Computed values

sodium trithiophosphate (Na3POS3) (Cmc2_1) | hybrid DFT (HSE06) | clamped-ion dielectric permittivity ε(∞) 3.23 | real part of the refractive index 1.80 | refractive index anisotropy (Δn) 0.157 | sub-bandgap reflectance 0.081 | optical polarizability 16.5 Å³ per formula unit